Computed values

At the GGA-PBEsol level, a 2D sheet of molybdic oxide (MoO₃) (biaxial in-plane strain ε = +0.75%) shows an E_vac − E_VBM of 8.53 eV.

At the GGA-PBE level, orthorhombic Li₂Sr₄Mn₃P₆ (space group Cmcm, No. 63) shows a formation energy per atom of -0.77 eV/atom.

According to WC, Co2AgAl (space group P-6m2) has a magnetic moment per atom of 0.47 μB per atom.

According to HSEsol, LuTaO4 (space group P2/c) has a calculated energy band gap of 5.91 eV.